Within r2SCAN+rVV10 with HSE06 band edges, C on P's site in BaMg2P2 [P-3m1] is found to have a zero-phonon line for electron capture in charge state 0 of 0.99 eV, an E_rel (e⁻ capture at q = 0) of 0.37 eV, an average phonon energy for electron capture in charge state 0 of 32 meV, a lower bound to the Huang-Rhys S factor for electron capture at a centre in charge state 0 of 11.4, a configuration-coordinate crossing-point barrier for electron capture by the 0 charge state of 0.26 eV and a luminescence band maximum for radiative capture of an electron by the defect with charge 0 of 0.62 eV.
Te vacancy in Cd4TeSe3 [Pmm2] was studied in r2SCAN+rVV10 with HSE06 band edges (remark: further charges may be stable), where its zero-phonon line for electron capture in charge state +1 equals 0.88 eV, its E_rel (e⁻ capture at q = +1) equals 0.78 eV, its average phonon energy for electron capture in charge state +1 equals 11 meV, its lower bound to the Huang-Rhys S factor for electron capture at a centre in charge state +1 equals 69.3 and its configuration-coordinate crossing-point barrier for electron capture by the +1 charge state equals 0.00 eV.
A hydrogen interstitial in orthorhombic LiZn(CO₃)(OH) [Pmn2₁] (Δμ at the growth limit of lowest defect ΔHf) was studied in r2SCAN with HSE06 band edges, where its energy of formation for net charge +1 with the electron chemical potential at the VBM equals -1.56 eV and its energy of formation for net charge -1 with the electron chemical potential at the VBM equals 5.85 eV.
A (102)-oriented surface of orthorhombic Ba₂SrO₃ [Fddd] (a half-occupied layer of Ba₂O₂ termination above BaSrO₂, from the bulk band edges) was studied in r2SCAN, where its ionization energy equals 3.27 eV.
Within r2SCAN, 211 MAX phase Hf₂AlC is found to have a minimum Hf–C interatomic distance of 2.26 Å and a minimum Hf–Al interatomic distance of 3.00 Å.
Within HSE06, a random alloy of Y1.792Sc0.208O3 [Ia-3] is found to have a calculated E_gap of 5.65 eV.
Within HSE06, N vacancy in h-BN [P63/mmc] (remark: The perfect crystal gains by a distortion that a defect or a carrier set off in another calculation, so it is probably unstable at 0 K, and these numbers are for the undistorted form) is found to have a transition level ε(+/0) measured from the VBM of 3.25 eV, a transition level ε(+/0) measured down from the CBM of 1.62 eV, a transition level ε(0/−) measured from the VBM of 4.27 eV and a transition level ε(0/−) measured down from the CBM of 0.60 eV.
Interstitial H in V2WO8 [Cm] was studied in HSE06 (remark: further charges may be stable), where its transition level ε(+/0) measured from the VBM equals 2.30 eV and its transition level ε(+/0) measured down from the CBM equals 0.36 eV.